| crystal | space group | case | theory | remark | result |
|---|---|---|---|---|---|
| LaIrGe | - | (001) slab, about 10 Å thick (on the ordered crystal's own axes), with Y for the outermost La | PBEsol | - | near-Fermi-level density of states (DOS, window half-width ≈ 0.2 eV) 0.510 states/eV per atom |
| Y6Rh5Cu | Cmmm | (010) surface, 21.5 Å film | r2SCAN+SOC | - | near-Fermi-level density of states (DOS, window half-width ≈ 0.2 eV) 0.522 states/eV per atom |
| TiCoPtGa | I-4m2 | (100) surface plane, 3.9 Å film | SCAN+rVV10 | - | near-Fermi-level density of states (DOS, window half-width ≈ 0.2 eV) 0.462 states/eV per atom |
| IrRh4Al5 | P4/mmm | - | TASK | - | near-Fermi-level density of states (DOS, window half-width ≈ 0.2 eV) 0.211 states/eV per atom |
| CrNi4 | I4/m | (001) surface, 3.4 Å film | v2-sregTM | - | near-Fermi-level density of states (DOS, window half-width ≈ 0.2 eV) 1.815 states/eV per atom; spin polarisation near the Fermi level -26.22 %; max. atomic spin moment ms 3.587 μ_B |
| Y3Rh2Sn | - | (101) slab, about 10 Å thick (on the ordered crystal's own axes) | r²SCAN | - | near-Fermi-level density of states (DOS, window half-width ≈ 0.2 eV) 0.571 states/eV per atom |
| TcCl3 | C2/m | sheet, 1 layer | r²SCAN | - | near-Fermi-level density of states (DOS, window half-width ≈ 0.2 eV) 0.752 states/eV per atom |
| Sr2LaTe3 | - | (11-20) slab, about 9 Å thick ({110} on the underlying cubic axes), with Ca for the outermost Sr | vdW-DF-cx | - | near-Fermi-level density of states (DOS, window half-width ≈ 0.2 eV) 0.347 states/eV per atom |
| ZrMn2P2 | I4/mmm | (100) surface plane, 3.8 Å film | PBEsol | - | near-Fermi-level density of states (DOS, window half-width ≈ 0.2 eV) 0.850 states/eV per atom; spin polarisation near the Fermi level 25.70 %; max. atomic spin moment ms 0.612 μ_B |
| Sc2CoSiGe | C2/m | (010) surface, 7.8 Å film | r2SCAN+rVV10 | - | near-Fermi-level density of states (DOS, window half-width ≈ 0.2 eV) 0.843 states/eV per atom |
| Sc4Pt2CuZn | - | (11-20) film, about 9 Å thick ({110} on the underlying cubic axes), with Fe for the outermost Cu | r²SCAN | - | near-Fermi-level density of states (DOS, window half-width ≈ 0.2 eV) 0.801 states/eV per atom |
| VCr | Cmmm | (010) surface, 4.1 Å film | PBEsol | - | near-Fermi-level density of states (DOS, window half-width ≈ 0.2 eV) 1.591 states/eV per atom |
| ZrAg2 | I4/mmm | (100) surface plane, 5.3 Å film | HSEsol | doubtful | near-Fermi-level density of states (DOS, window half-width ≈ 0.2 eV) 0.469 states/eV per atom |
| NbMo6 | R-3 | (10-10) surface plane, 10.2 Å film | r2SCAN+SOC | - | near-Fermi-level density of states (DOS, window half-width ≈ 0.2 eV) 0.709 states/eV per atom |
| Co3Ga4 | R-3m | (0001) surface plane, 19.2 Å film | v2-sregTM | - | near-Fermi-level density of states (DOS, window half-width ≈ 0.2 eV) 0.695 states/eV per atom |
| BaSrPt | P3m1 | (11-20) surface plane, 11.0 Å film | r²SCAN | - | near-Fermi-level density of states (DOS, window half-width ≈ 0.2 eV) 0.430 states/eV per atom |